Calculated properties

Crystal & Symmetry & System & Theory & Calculated band-gap energy [eV] \\
\hline
K2SnGeCl6 & Pm & - & PBEsol+D3(BJ) & 3.00 \\
monoclinic Al$_{2}$NiPt & No. 4 & +1.6% biaxial strain in the (010) plane & PBEsol & 0.00 \\
orthorhombic Ba$_{3}$Hf$_{2}$O$_{9}$Zr & No. 65 & on the lattice of Ba3ZrTi2O9 & PBE & 3.47 \\
monoclinic C$_{5}$GeSi$_{6}$ & No. 8 & -0.5% biaxial strain in the (001) plane & PBE & 0.00 \\